First-principles data

SnSi3S8 in C2, on the lattice of SnSi3Se8
functional: PBEsol
computed bandgap energy: 2.29 eV